First-principles data

Ce-doped monoclinic ZrO2 (P21/c) with 6.25% of cation sites substituted, lattice-matched to the polar phase's (001) plane under -1% biaxial strain, own minimum-energy orientation, cation disorder from a single Zr30Ce2O64 SQS by r²SCAN+rVV10 (remark: not checked against measurements) => calculated energy gap (counting any defect levels) 2.63 eV
Aurivillius-phase SrBi2Ta2O9 (space group Cmc2_1), Ga at the Bi position, chemical potentials referenced to the elemental phases by HSE06 (remark: not checked against measurements) => formation energy for EF in the middle of the band gap -0.70 eV, most stable charge state with the Fermi level at midgap 0.00 e, defect formation energy of the 0 charge state for EF at the valence band edge -0.70 eV
pristine Ru(0001), reaction Hhfac → C5HF6O2* + H* (by C-H scission; Hhfac = hexafluoroacetylacetone (enol)), 1.01 nm² supercell, gas pressure 10 Pa by transition-state theory on r²SCAN+rVV10 (remark: this method missed its lab check on sticking probabilities; assumes that the H is carried off) => log10(r_net / s⁻¹) per site at 150 °C, competing reactions neglected 4.2, log10(r_net / s⁻¹) per site at 250 °C, competing reactions neglected 4.2, log10(r_net / s⁻¹) per site at 350 °C, competing reactions neglected 4.2, log10(r_net / s⁻¹) per site at 450 °C, competing reactions neglected 4.1
O vacancy with added N near the amorphous SiO2/amorphous InGaZnO4 interface, 6.4 angstroms inside the InGaZnO4 (amorphous) from interface 1 by HSE06 (remark: one site in one model) => net magnetic moment (spin only) in charge state +3 0.00 μB, minimum bond length at the N atom (N–O bond), charge state +3 1.399 Å, IAO partial charge on N (charge state +3) -0.23 e
aqueous cleavage of the Si-O bond of Si(CH=CH2)(OH)2-OSiH3 (a cluster model of a low-k film or a silane's monolayer) by HF with H3O⁺, microsolvated by 3 additional H2O, c(preassociated etchant) = 1 mol/L, competing associative path, not the lowest path found by ωB97M-V/SMD//B3LYP-D4 (remark: this method missed its lab check) => ΔG‡ at 25 °C (maximum rise in G from the reactants or any prior minimum) 67.2 kJ/mol
reaction cyclo[CH2CH2CH2CHCH2CH2CHCH]* → cod* + H* on Al-terminated θ-CuAl2(001), cod: 1,5-cyclooctadiene by harmonic transition-state theory on RPBE//rev-vdW-DF2 (remark: the surface itself rearranges) => log10 k_fwd (s⁻¹) at 200 °C 0.2, log10 k_fwd (s⁻¹) at 300 °C 2.4, log10 k_fwd (s⁻¹) at 400 °C 4.0, 300 °C reverse rate constant per site at unit coverages, log10(k/s⁻¹) 2.0
gas-phase electron-impact dissociative ionization Mo(CO)3 + e⁻ → CO⁺ + Mo(CO)2 + 2e⁻ by ωB97M-V//ωB97X-D3(BJ) (remark: not checked against measurements; a ground state's spin is unsure) => thermochemical onset at 0 K 16.58 eV
wurtzite AlN, Ir at the Al position, in the q = +2 charge state by r²SCAN + T-matrix (remark: not checked against measurements; the defect's scattering is probably a little low; a weak resonance can come from the cell's size) => phonon frequency at the scattering resonance 2.3 THz